Calculated properties

r²SCAN gives La1 Ni2 Si1 Zn1 (I4mm) a theoretical density of 6.89 g/cm³, an energy of cohesion of 4.41 eV per atom and an electronic density of states at the Fermi level N(EF) of 0.804 per eV per atom.
r2SCAN+U+rVV10 gives Cl4 Mn3 Te1 (R-3m) a theoretical density of 3.82 g/cm³ and a formation energy ΔEcp relative to the most competing phases of 57 meV per atom.
r²SCAN gives Sc2Co3Si5 (Ibam) a theoretical density of 4.98 g/cm³, a formation energy ΔEcp relative to the most competing phases of 14 meV per atom and an electronic density of states at the Fermi level N(EF) of 0.49 per eV per atom.
GGA-PBE predicts that kyawthuite (bismuth antimonate) has a theoretical density of 7.89 g/cm³, a formation energy ΔEcp relative to the most competing phases of -74 meV per atom and an energy of cohesion of 4.28 eV per atom.
r2SCAN+rVV10 predicts that Cl1 F5 Sc2 (Amm2) has a theoretical density of 2.42 g/cm³, a formation energy ΔEcp relative to the most competing phases of 59 meV per atom and an energy of cohesion of 5.70 eV per atom.
r2SCAN+U gives Zn3Fe3O8 (C2/m) a theoretical density of 5.45 g/cm³, a formation energy ΔEcp relative to the most competing phases of 37 meV per atom and an electronic density of states at the Fermi level N(EF) of 0.15 per eV per atom.
GGA-PBE gives sodium triborate (Fdd2) a theoretical density of 1.79 g/cm³ and an energy of cohesion of 6.24 eV per atom. Measurements on (Na2O)0.25(B2O3)0.75 (alloy, amorphous) find a density of 2.266 g/cm³ (annealed glass, batch composition, Archimedes in kerosene).
r²SCAN predicts that Y2AuZn (P4/mmm) (no spin) has a theoretical density of 8.02 g/cm³, an energy of cohesion of 3.94 eV per atom and an electronic density of states at the Fermi level N(EF) of 0.58 per eV per atom.
r2SCAN+rVV10 gives Cl5 Gd1 Na2 (Pnma) a theoretical density of 3.43 g/cm³, a formation energy ΔEcp relative to the most competing phases of 8 meV per atom and an energy of cohesion of 4.05 eV per atom.
GGA-PBE predicts that Eu2 H2 Se1 (P-3m1) has a theoretical density of 6.36 g/cm³, a formation energy ΔEcp relative to the most competing phases of 24 meV per atom, an energy of cohesion of 3.35 eV per atom and an electronic density of states at the Fermi level N(EF) of 0.76 per eV per atom.
r²SCAN predicts that Cl5 F1 V2 (Fdd2) has a theoretical density of 2.71 g/cm³ and an energy of cohesion of 3.98 eV per atom.
GGA-PBE gives Cs6PdPt2 (Cmcm) a theoretical density of 5.75 g/cm³ and an energy of cohesion of 2.08 eV per atom.
r²SCAN predicts that B2 Mn1 Re2 (P4/mbm) has a theoretical density of 14.37 g/cm³, a formation energy ΔEcp relative to the most competing phases of 64 meV per atom, an energy of cohesion of 6.43 eV per atom and an electronic density of states at the Fermi level N(EF) of 0.30 per eV per atom.
r2SCAN+rVV10 gives holmium oxybromide (P4/nmm) a theoretical density of 7.31 g/cm³ and a formation energy ΔEcp relative to the most competing phases of -113 meV per atom.
r²SCAN gives La1 Pt1 Sn1 (F-43m) a theoretical density of 9.29 g/cm³, an energy of cohesion of 5.31 eV per atom and an electronic density of states at the Fermi level N(EF) of 1.463 per eV per atom.
r²SCAN gives Cd1 La1 Sn1 (P63/mmc) a theoretical density of 7.31 g/cm³, a formation energy ΔEcp relative to the most competing phases of 74 meV per atom, an energy of cohesion of 3.41 eV per atom and an electronic density of states at the Fermi level N(EF) of 0.60 per eV per atom.
r²SCAN predicts that NaCaAl4 (P63mc) has a theoretical density of 2.27 g/cm³, an energy of cohesion of 3.08 eV per atom and an electronic density of states at the Fermi level N(EF) of 0.52 per eV per atom.
r2SCAN+rVV10 gives Be2 F8 Hg1 Tl2 (P-3) (non-spin-polarized) a theoretical density of 6.04 g/cm³ and an energy of cohesion of 4.15 eV per atom.
r²SCAN predicts that potassium trichloride (Pm-3n) has a theoretical density of 2.62 g/cm³, an energy of cohesion of 2.10 eV per atom and an electronic density of states at the Fermi level N(EF) of 0.39 per eV per atom.
r²SCAN gives Cs2MgI2Br2 (I4/mmm) a theoretical density of 4.10 g/cm³, a formation energy ΔEcp relative to the most competing phases of 10 meV per atom and an energy of cohesion of 2.94 eV per atom.
r²SCAN predicts that Pd5 Ti3 (P4/mmm) has a theoretical density of 9.13 g/cm³, a formation energy ΔEcp relative to the most competing phases of -1 meV per atom, an energy of cohesion of 4.95 eV per atom and an electronic density of states at the Fermi level N(EF) of 0.57 per eV per atom.
r²SCAN predicts that Ga1 Np1 Pt1 (P213) has a theoretical density of 12.19 g/cm³, a formation energy ΔEcp relative to the most competing phases of 118 meV per atom, an energy of cohesion of 5.13 eV per atom and an electronic density of states at the Fermi level N(EF) of 0.39 per eV per atom.
r2SCAN+rVV10 gives Au3 Br1 Te1 (P21/m) a theoretical density of 9.66 g/cm³ and an energy of cohesion of 3.08 eV per atom.
r²SCAN gives Mn2 Ni2 O11 Sr4 (R-3m) a theoretical density of 5.15 g/cm³ and an energy of cohesion of 5.13 eV per atom.